DFT results

## interstitial H in a-InGaZnO$_{4}$ at a reduced density of 5.24 g/cm³, structure 4, 168 atoms per cell
HISS + transition-state theory with r2SCAN prefactors results
remark: a learned potential made the glass; the activation energy is too high, to judge by measurements; the highest saddle's energy is only estimated
log10 of the defect's diffusivity in cm²/s (charge +1, at 100 °C): -20.6
log10 of the defect's diffusivity in cm²/s (charge +1, at 200 °C): -16.9
log10 of the defect's diffusivity in cm²/s (charge +1, at 300 °C): -14.4
log10 of the defect's diffusivity in cm²/s (charge +1, at 400 °C): -12.7

## cubic Sc$_{2}$O$_{3}$ (Ia$\bar{3}$, No. 206), interstitial Na (Na$_{i}$)
DD-RSH-CAM results
remark: a lower state may be missing; the carriers may be the host's own; this method missed its lab check on levels
emission width at 300 K (hole capture at charge 0): 0.72 eV

## Cu(111) (clean surface), reaction C2H5S* → C2H5* + S* at a full inhibitor layer of ethanethiol (bound by EtSH → C2H5S* + ½ H2; 6.1 per nm²), supercell area of 1.48 nm²
r2SCAN+rVV10 results
remark: this method missed its lab check on layers' densities and losses; a higher saddle may lie on the way; a surface atom is also pulled from its site
activation barrier: 1.32 eV

## AlN(0001) with a 3:4 ratio of adsorbed F to top-layer Al, surface Al atom (bonded to F and 3 N; 1.7 Å below the surface's top heavy atom; one of 3 alike)
r2SCAN ΔSCF on r2SCAN+rVV10 geometries results
remark: its lab check passed, but had no case like this; the slab has an unscreened polarization field
final-state (screening) part of the Al 2p3/2 shift (relative to the substrate's own line): 0.43 eV

## reaction Ta((CH3)3CNH)(NH2)* → Ta((CH3)3CNH)(NH)* + H* on N-terminated ε-TaN(10-11)
harmonic transition-state theory on optB88-vdW//rev-vdW-DF2 results
remark: the same calculation in rev-vdW-DF2 missed its lab check on barriers
log10 of the forward rate constant in s⁻¹ (200 °C): 4.4
log10 of the forward rate constant in s⁻¹ (300 °C): 6.0
log10 of the forward rate constant in s⁻¹ (400 °C): 7.3
log10 of the backward rate constant in s⁻¹ (300 °C, per site at unit coverages): -4.0

## alpha-Al$_{2}$O$_{3}$ (R$\bar{3}$c, No. 167), interstitial Fe (Fe$_{i}$), charge -1, spin 1/2, about C1 symmetry, nucleus: O with 3 Al at 1.73 to 1.87 Å, 2.77 Å from the atom with the most spin
r2SCAN on HSE06 geometries results
remark: this charge is never the stable one; in a test radical the isotropic part was over 25% off the all-electron value
isotropic ¹⁷O hyperfine coupling a: 50.9 MHz
axial ¹⁷O hyperfine coupling b (A∥ = a + 2b): 3.19 MHz

## wz-GaN:Mg,Hf with 8.33% Mg and 8.33% Hf as percentages of all cation sites, (0001) film, 0% biaxial strain, one Ga$_{40}$Mg$_{4}$Hf$_{4}$N$_{48}$ SQS
DFT (r2SCAN) results
remark: the same calculation in r2SCAN+rVV10 missed its lab check
optical permittivity perpendicular to c: 5.49
optical permittivity along c: 5.67

## an extra Cu atom in amorphous AlN, Fermi level at mid-gap
r2SCAN+rVV10 on r2SCAN geometries results
remark: not checked against measurements; a learned potential made the glass
most stable charge state: 1 e

## H_i in a-In-Si-O (In:Si = 5:1), q = -1, H–In = 1.70 Å, nearest O at 2.22 Å from H
DFT (r2SCAN) results
remark: a learned potential made the glass; this method's wavenumbers just missed their lab check
highest harmonic wavenumber of H: 1856 cm-1
Bader charge of H: -0.33 e

## gas-phase dissociation triazole → C2H2N3 (SMILES C1=NC=N[N]1) + H, parent molecule: 1,2,4-triazole
r2SCAN-D4//ωB97X-D3(BJ) results
remark: not checked against measurements
bond dissociation energy at 0 K: 4.55 eV

## gaseous InMe2(NHEt)
PBE0-D3(BJ) results
In-C distance (centre to ligand): 2.150 Å
In-N distance (centre to ligand): 2.029 Å
intrinsic atomic orbital charge on the central In: 0.99 e
Bader charge on the central In: 1.33 e

## CoSi2 (Fm-3m), Mg migration by the vacancy mechanism, on Si's site, paired with a vacancy of Si
DFT (r2SCAN) results
Bader charge of Mg (in the lowest state): 1.58 e
magnetic moment of Mg (in the lowest state): 0.0 μB
relaxation volume (in the lowest state): -2.0 Å³
shortest Mg-Co distance (in the lowest state): 2.45 Å
shortest Mg-Si distance (in the lowest state): 2.61 Å

## GaSb (F$\bar{4}$3m, No. 216), intrinsic stacking fault on (111), electron concentration 10×10²⁰ cm⁻³
PBEsol on r2SCAN geometries results
remark: not checked against measurements
fault energy: 38.4 mJ/m²

## O-site Cl dopant in amorphous InGaZnO (In/Ga/Zn = 1/4/1), in place of an O atom that had three Ga nearest neighbors at 1.90, 1.90 and 1.92 Å
hybrid DFT (HSE06) results
remark: a learned potential made the glass; not checked against measurements; one site in one model; may include the glass's own relaxation; includes a lasting rearrangement of the glass
transition level below conduction band (+1/-1): -0.23 eV

## amorphous SiO2 with 4.1 Si-CH3 per nm², surface Si atom (bonded to 2 O and C, and to F of the adsorbate; 0.4 Å below the adsorbate-free surface's top heavy atom) beside reacted XeF2 (split into Xe (with no bond to the surface), CH3F (with CH3 from the slab, with no bond to the surface) and F (on Si)), coverage 0.69 per nm²
r2SCAN+rVV10 results
remark: one small patch, and a learned potential made the glass; other products may be lower
bond length Si-O: 1.63 Å
bond length Si-C: 1.83 Å
bond length Si-F (to the adsorbate): 1.59 Å

## AlSb (F$\bar{4}$3m, No. 216), antiphase boundary on (110), after a lateral shift from the ideal structure, 2% in-plane biaxial compressive strain, fault spacing 31 Å
HSE06 on r2SCAN geometries results
remark: not checked against measurements
theoretical band gap narrowing: 0.146 eV
valence band edge relative to the perfect crystal's: 0.087 eV
conduction band edge relative to the perfect crystal's: -0.059 eV
theoretical band gap without the fault: 1.428 eV